HSE06 run on rutile titanium dioxide, substitutional Ir impurity at the Ti site (Ir(Ti)), charge 0, spin 1/2, about C2h symmetry, nucleus: O with 1 Ir at 1.96 Å and 2 Ti at 1.97 to 1.98 Å, 1.96 Å from the atom with the most spin, mean of 2 alike finished: ¹⁷O A-tensor eigenvalue of smallest magnitude = 7.87 MHz, intermediate-magnitude principal value of the ¹⁷O hyperfine tensor = 9.37 MHz, ¹⁷O principal hyperfine coupling constant (largest in magnitude) = -28.9 MHz, core-polarization contribution to the ¹⁷O isotropic hyperfine coupling constant = 9.60 MHz
PBEsol run on perovskite-type SrZrO3 in which aluminum replaces 1 of the zirconium atoms and fluorine replaces 1 of the oxygen atoms in 8 formula units, lowest-energy configuration found, zero stress, space group P1, pseudocubic axes with a ≤ b ≤ c (remark: not checked against measurements; the cell is polar, so this may be a frozen ferroelectric's response; includes local shifts around the defects) finished: polarization P from ionic displacements and formal charges = 2.8 μC cm⁻²
r2SCAN+rVV10//rev-vdW-DF2 run on surface reaction HCOOH* → COOH* + H* over Ir(111) in the presence of 3.1 adsorbed acac groups per nm², 1.61 nm² cell, acac: acetylacetonate (remark: the same calculation in rev-vdW-DF2 missed its lab check on clean surfaces' barriers; the layer has a lower arrangement that the search missed; counts from the reactant's rearranged layer; the top may be too high, as its layer is in a higher form than the reactant's; the search may have missed a lower arrangement of the layer; any barrier to entering the layer is left out) finished: energy of the activated complex relative to the reactant in the gas phase = -0.31 eV
HSE06 run on O-deficient site (V_O) with added H close to the a-HfO2/a-Al2O3 interface, depth in a-Al2O3 = 1.9 Å, relative to interface 1 (remark: one site in one model; not checked against measurements) finished: Eb(H) at constant q = +1 (vs. free H atom, Eb > 0 means bound) = 3.87 eV, H binding energy with EF at the conduction band edge of a-HfO2 (free-atom reference, positive = bound) = 1.77 eV
r2SCAN on r2SCAN+rVV10 geometries run on fluorinated monoclinic HfO2(-111), with 18.3 F per nm², surface Hf atom (bonded to 6 F, and to N of the adsorbate; 0.2 Å below the adsorbate-free surface's top heavy atom) beside intact adsorbed HfCp(NMe2)3, coverage 0.76 per nm² (remark: the surface is metastable, as it has a lower form; a bond of the surface opens) finished: Hf Bader charge (ground state) = 2.72 e
harmonic transition-state theory on r2SCAN+rVV10//rev-vdW-DF2 run on Ru(chd)(CO)(ads) → Ru(CO)(ads) + chd(ads) on Ru(10-11), chd: 1,3-cyclohexadiene (remark: the same calculation in rev-vdW-DF2 missed its lab check on barriers; an adsorbate's ring lies on the surface, and has nearly left its metal; close to its periodic image, so may depend on the cell's size; the barrier may be too low, as DFT didn't follow the whole path; DFT didn't follow the whole path) finished: log10(k1/s⁻¹), forward step, T = 200 °C = -2.0, log10(k1/s⁻¹), forward step, T = 300 °C = 0.6, log10(k1/s⁻¹), forward step, T = 400 °C = 2.5
PBEsol on HSE06 geometries run on cubic indium oxide, defect pair of a substitutional Al impurity at the In site and a substitutional Mo impurity at the In site (Al(In)–Mo(In)), defect charge +2, S = 1/2, In positions (6 × O, d_avg = 2.18 Å) and (6 × O, d_avg = 2.19 Å), ~C1 point symmetry finished: integrated spin density summed over all Al sites = 0.00 electrons, integrated spin density summed over all In sites = 0.10 electrons, integrated spin density summed over all Mo sites = 0.65 electrons, integrated spin density summed over all O sites = 0.25 electrons
rev-vdW-DF2 run on HF adsorbate on Al/Cu-terminated η2-CuAl(001) slab (axes b < c < a) finished: ΔE_ZPE,ads = 0.01 eV, net Bader charge of the adsorbate = -0.23 e, adsorbate-induced work function change, one adsorbate per 1.23 nm² = 0.03 eV, upper end of the adsorbate's harmonic vibrational spectrum = 2568 cm⁻¹
LAK with a full core hole on r2SCAN geometries run on amorphous oxide of In and Zn in the atomic ratio 1:2, O atom (neighbours Zn at 2.01 Å (which has 4 O), Zn at 2.04 Å (5 O), In at 2.16 Å (6 O), In at 2.17 Å (5 O)), sample 6, generated by quenching, no defect introduced, smeared by 1 eV, energy axis anchored to the peak position measured for ZnO (remark: such values missed their lab check; a learned potential made the glass) finished: onset energy of the oxygen K-edge NEXAFS spectrum at the 0.25 Mb level = 531.78 eV, O K-edge XAS centroid (528–548 eV) = 538.41 eV, E_peak (O K-edge XAS, peak 1 of 2) = 533.7 eV, E_peak (O K-edge XAS, 2nd of 2 peaks) = 537.4 eV
r2SCAN ΔSCF on r2SCAN+rVV10 geometries run on pristine Cu2O(111), surface Cu atom (bonded to O, and to Cl of the adsorbate; 0.6 Å below the adsorbate-free surface's top heavy atom) beside reacted Si2Cl6 (split into Cl4Si2 (on Cu and O) and 2 × Cl (on Cu)), surface concentration Γ = 0.81 nm⁻² (remark: its lab check passed, but had no case like this; another termination may be more stable; the surface is metastable, as it has a lower form; its calibration, in a metal, may not carry over; other products may be lower; less sure for a transition metal in a compound) finished: Cu 2p3/2 binding energy (referenced to the vacuum level of the adsorbate-free surface, calibrated to one measured line) = 937.40 eV
r2SCAN+rVV10 run on amorphous SiOₓ with x = 1.75 (modelled as Si40O70), reaction Si-Si + HCl → Si-Cl + H-Si of one molecule with one Si-Si bond, at one 2.35 Å bond picked for a low transition state, with the attacked Si bonded to 3 O and 1 Si, and the leaving Si to 3 O and 1 Si at angles of 102°, 103° and 132° to the bond (remark: the glass is a bond-switching model) finished: zero-point energy correction to the pre-reaction complex energy (relative to the free gas and the empty glass) = 0.06 eV, zero-point energy correction to the reaction energy (relative to the free gas and the empty glass) = 0.11 eV
rev-vdW-DF2 run on parallel heterobilayer of MgCl2 on SnS2 with AbC BcA stacking, stacking written from the bottom layer up, anion sites capitalized, lattice mismatch fully accommodated by strain (remark: not checked against measurements) finished: E_rel (reference: AbC AbC stacking) = 1.74 meV per unit cell, spacing of the atomic planes bounding the van der Waals gap = 3.109 Å, change in electrostatic potential from the bottom vacuum to the top vacuum = 95.1 mV, in-plane rigid-layer mode frequency = 18.1 cm⁻¹, layer-breathing phonon frequency with the layers treated as rigid = 37.7 cm⁻¹
RPBE//r2SCAN+rVV10 run on pristine CoO(100) surface, reaction Co* + 2 HCl(g) + 2 NH3(g) → Co vacancy holding 2 H + CoCl2(NH3)2(g) at a top Co atom (originally bonded to 5 O), lateral cell area of 1.42 nm² (remark: not checked against measurements; a structure isn't fully relaxed; another spin state is close in energy) finished: ΔE_rxn per atom removed (overall reaction) = -2.28 eV
r2SCAN+rVV10 run on HfO2, tetragonal, S.G. P42/nmc, cation sites 6.25% Ba and 6.25% W, fully relaxed Hf28Ba2W2O64 supercell, one special quasi-random structure (remark: this method missed its lab check; the tetragonal cell is distorted, and is tetragonal only on average) finished: average low-frequency dielectric constant at constant strain = 34.6, smallest eigenvalue of the static εr tensor at zero strain change = 23.3, ε2^S (static, ε1^S ≤ ε2^S ≤ ε3^S, principal values) = 35.8, largest principal static dielectric constant at fixed strain = 44.8
HSE06 run on ordinary As-As bond with an additional chlorine atom close to the interface between an Al2O3 overlayer and As-terminated In0.5Ga0.5As(001), 1.2 Å beneath the top (001) surface of In0.5Ga0.5As, As-terminated, in contact with Al2O3, interface 1 (remark: one site in one model; the passivant doesn't stay bonded at the defect; this method missed its lab check) finished: A_iso(75As) of the atom with the highest spin population, q = 0 = 77.9 MHz
HSE06 on r2SCAN geometries run on Si (Fd-3m), Au on Si's site at the perfect screw dislocation, Burgers vector 1/2⟨110⟩, line along ⟨110⟩, core structure: glide set, reconstructed with a double period, one defect per 15.4 Å of line (remark: not checked against measurements) finished: stable q (core site, EF − EV = Eg/2) = 0.00 e, thermodynamically stable defect charge state in bulk, midgap Fermi level = 0.00 e, charge transition level ε(+1/0) at the dislocation core, relative to the bulk VBM = 0.38 eV, charge transition level ε(0/-1) at the dislocation core, relative to the bulk VBM = 0.64 eV, charge transition level ε(+1/0) in the bulk, relative to the VBM = 0.26 eV, charge transition level ε(0/-1) in the bulk, relative to the VBM = 0.67 eV
r2SCAN+rVV10//rev-vdW-DF2 run on reaction Si2H6* → 2 SiH3* on Si-terminated tetragonal WSi2(112) precovered with 14.5 Si per nm², simulation cell of 1.24 nm² in the surface plane (remark: the same calculation in rev-vdW-DF2 missed its lab check on clean surfaces' barriers; the surface itself rearranges; the layer rearranges into a lower form than its reference; the search may have missed a lower arrangement of the layer) finished: reverse barrier height, Eb,rev, from products at infinite separation on the surface = 2.71 eV
HSE06 run on interstitial O near the interface of amorphous SiO2 on amorphous InGaZnO4, 1.8 Å into the amorphous SiO2 from interface 1, bonded to 2 Si at charge +2, bonded to 2 Si at charge -2 (remark: one site in one model; a metastable level; includes a wider rearrangement of the stack; the defect moves or rebonds away from this site; not converged with the cell's size; an unsure charge correction; its depth differs with its charge; this method missed its lab check; includes rebonding) finished: energy of the vertical +1 → +2 charge transition level measured from the valence band edge of amorphous InGaZnO4 = -0.08 eV, ionic relaxation energy in charge state +2 after a vertical transition from charge state +1 = 1.49 eV, total mass-weighted displacement, +2/+1 = 8.8 amu^½ Å
HSE06 run on hydrogen interstitial near the interface between orthorhombic Hf0.5Zr0.5O2(100) and amorphous Al2O3, 6.5 Å on the Hf0.5Zr0.5O2 (orthorhombic) side of interface 1, bonded to 1 oxygen at charge +1 but to 1 hafnium and 1 zirconium at charge -1 (remark: one site in one model; its depth differs with its charge) finished: net magnetic moment (spin only) in charge state +1 = 0.00 μB, shortest bond distance from the H atom, to a neighbouring O, charge state +1 = 0.965 Å, intrinsic atomic orbital charge, H atom, q = +1 = 0.36 e
HSE06 run on IGZO (No. 10), substitutional W impurity at the In site (W(In)), Ga and Zn ordered in rows, charge +2, spin 1/2, on the In site with 6 O at a mean 2.19 Å, about Ci symmetry, nucleus: O with 1 Ga at 1.97 Å and 3 In at 2.17 to 2.27 Å, 3.95 Å from the atom with the most spin, mean of 2 alike (remark: sensitive to the k-mesh) finished: ¹⁷O A-tensor eigenvalue of smallest magnitude = -5.13 MHz, intermediate-magnitude principal value of the ¹⁷O hyperfine tensor = -5.47 MHz, ¹⁷O principal hyperfine coupling constant (largest in magnitude) = -8.65 MHz, core-polarization contribution to the ¹⁷O isotropic hyperfine coupling constant = 0.65 MHz
HSE06 ΔSCF on r2SCAN+rVV10 geometries run on pristine AlN(10-10), O atom (bonded to C, and to Al of the surface) of intact adsorbed hexafluoroacetylacetone (enol), surface concentration Γ = 1.08 nm⁻² (remark: its lab check passed, but had no case like this; at best metastable, as a reacted form is lower) finished: O 1s binding energy (referenced to the vacuum level of the adsorbate-free surface, calibrated to one measured line) = 536.71 eV
r2SCAN+rVV10 run on β-ZrF4 (100) surface, reaction Zr(acnac)3* + F* → Zr vacancy + ZrF(acnac)3(g) (acnac = 4-iminopent-2-en-2-olate) at a top Zr atom (originally bonded to 6 F), lateral cell area of 1.54 nm² (remark: not checked against measurements; a state may be metastable; crowded by its periodic images) finished: desorption energy (E_des) of the etch product = 3.37 eV
r2SCAN ΔSCF run on amorphous oxide of In and Ga in the atomic ratio 3:1, O atom (of a hydroxyl; neighbours In at 2.08 Å (which has 5 O), In at 2.24 Å (6 O); H at 0.990 Å; 0.99 Å from the defect) at interstitial H (charge -1; as a hydroxyl; nearest metals In at 2.6 Å, In at 2.6 Å, In at 3.0 Å, In at 3.0 Å and Ga at 3.2 Å) (remark: a learned potential made the glass; it may ionize in a larger cell; metals trap two of the electrons, and in HSE06 such forms are almost never as stable as charge +1; includes a lasting rearrangement of the glass; without the cell's charged background, about 0.2 eV higher per unit of positive charge) finished: ΔBE(O 1s) relative to the O mean in the defect-free film = 0.89 eV
r2SCAN ΔSCF on HSE06 geometries run on nitrided SiO2 on the polar faces of 4H-SiC, Si atom (bonded to 4 C at 1.86 to 1.95 Å; 2.5 Å from the defect's centre; 0.7 Å into the 4H-SiC from the interface at the Si face (0001) of 4H-SiC) at interstitial H (charge 0; spin moment 1 μB; 1.1 Å into the amorphous SiO2 from the interface at the Si face (0001) of 4H-SiC) in a stack (remark: atoms' shifts narrowly missed their lab check; one small model of the interface; the mean of any spin-split line; the frozen core made Si's shifts 12% too large in test molecules) finished: Si 2p core-level shift (CLS) referenced to the same atom in the defect-free cell = -0.07 eV
r2SCAN on HSE06 geometries run on wurtzite gallium nitride (No. 186), substitutional Co impurity at the Ga site (Co(Ga)), charge +1, spin 5/2, about C3v symmetry, nucleus: Co with 4 N at 1.90 to 1.91 Å, part of the defect and with the most spin (remark: transition-metal guests' couplings missed their lab check; the orbital term is left out, and may be large; in a test radical the isotropic part was over 25% off the all-electron value) finished: ⁵⁹Co isotropic hyperfine parameter a = -105 MHz, anisotropic ⁵⁹Co hyperfine parameter b (A∥ = a + 2b) = 0.67 MHz
HISS run on O vacancy near the SiO2/Si0.75Ge0.25(001) interface, with Si0.75Ge0.25 strained to Si, 5.7 Å into the amorphous SiO2 from interface 1, total charge 0, reaction: Si-Si + a free H atom → Si• + H-Si, or a bridge of H (remark: one path at one site in one model; may include a change elsewhere in the stack; not checked against measurements) finished: energy of the initial state relative to the neutral site alone and an isolated H atom = 0.02 eV, TS energy relative to the neutral site and a gas-phase H atom = 0.07 eV, product-state energy relative to the neutral site and a H atom in vacuum = -2.02 eV
LDA run on Mg-substituted wurtzite ZnS (4.17% cation-site substitution), no applied stress, one SQS realization with cell contents Zn46Mg2S48, uniformly poled (one domain) (remark: not checked against measurements) finished: stiffness matrix element C11 = 134 GPa, stiffness matrix element C12 = 65 GPa, stiffness matrix element C13 = 51 GPa, stiffness matrix element C33 = 159 GPa, stiffness matrix element C44 = 30 GPa
HSE06 (relaxed in HSE06) run on H_i in a-In-Ga-Zn-O (In:Ga:Zn = 1:2:1), EF − E_CBM = 0, Δμ = 0 with respect to ½H2 (remark: a learned potential made the glass; the activation energy is too high, to judge by measurements) finished: standard deviation over samples of the minimum E_form plus long-range migration barrier, charge state +1 = 0.15 eV
HSE06 run on cubic Y2O3 (Ia-3), Hf on Y's site next to Hf on Y's site, charge -1, spin 1/2, on the Y site with 6 O at a mean 2.28 Å and the Y site with 6 O at a mean 2.28 Å, about C1 symmetry, nucleus: Y with 6 O at 2.22 to 2.40 Å, 3.8 Å from the atom with the most spin (remark: hardly checked against measurements for such a metal; the orbital term is left out, and may be large; the isotropic part lacks core polarization) finished: ⁸⁹Y Fermi contact coupling a_iso = -26.8 MHz, Y-89 axial HFCC b (A∥ = a_iso + 2b) = -3.05 MHz
PBE0-D3(BJ)//ωB97X-D3(BJ) run on gas-phase dissociative electron attachment e⁻ + W(CO)4(PMe3) → W(CO)4⁻ + PMe3 (remark: not checked against measurements) finished: thermochemical threshold at 0 K = 0.26 eV
r2SCAN+rVV10 run on α-quartz SiO2(0001) with 9.7 geminal silanols per nm², band of the symmetric Si-C stretch of CH3 bonded to Si (mixed with the symmetric Si-O stretch of O bonded to two Si; one mode per cell) at the reacting site after the step O-H* + SiMe3(NMe2) → O-SiMe3* + HNMe2, lateral cell size 1.4 nm² (remark: the product may have lower forms) finished: average length of the stretching bonds = 1.858 Å, bond-parallel Cartesian force constant k∥ between the two bonded atoms = 15.4 eV/Å²
HSE06 (relaxed in HSE06) run on F on O's site in amorphous In-Ga-Zn oxide (In:Ga:Zn = 4:2:3), at an O site originally bonded to Ga at 1.85 Å, In at 2.09 Å, In at 2.14 Å (remark: a learned potential made the glass; not checked against measurements; one site in one model) finished: Fermi level, counted upwards from the conduction band minimum, at which the ion takes two electrons and parts into a neutral O vacancy and a distant ion (charge +1) = 0.80 eV